Compound, Case, Functional, Ligand amine N–Ir Wiberg bond order, Smallest WBI between Ir and a coordinated water molecule, Ir–H₂O Wiberg bond order (highest value)
aqueous-phase [Ir(NH2OH)(H2O)5]3+, "octahedral, singlet, ligand bound by 1 amine N, protonated at O on N; ligand, in any protonation state: hydroxylamine", ωB97M-V/SMD//B3LYP-D4 with no outer waters, 0.54, 0.32, 0.40